Computed values

Calculations on Zn₂AsI (R3m) (+2% biaxial strain in the (0001) plane) with DFT-PBEsol yield a theoretical smallest direct gap of 0.233 eV.
Calculations on ordered WS₁.₅Te₀.₅ (Pmc2₁) (-3.6% uniaxial strain along [100], other dimensions held) with HSE06@PBE yield a theoretical smallest direct gap of 1.583 eV.
Calculations on Mn₂CaAs₂ (P-3m1) (+1% biaxial strain in the (0001) plane) with rSCAN yield a theoretical smallest direct gap of 1.165 eV.
With DFT-r2SCAN, we obtain for Cd3ZnS2Se2 (Cmm2) a theoretical smallest direct gap of 1.365 eV.